Simulation summary

[r2SCAN] orthorhombic Y2FeRh4B4 (yttrium iron rhodium boride) [Fmmm]: maximum ρλ over the transport axes = 29.8 ×10⁻¹⁶ Ω m²
[r2SCAN] Cs4NaNp3O12 [Immm]: ΔE_hull = 11 meV atom⁻¹, atomisation energy per atom = 5.22 eV/atom, crystal density = 6.92 g/cm^3, formation energy with SOC = -2.701 eV/atom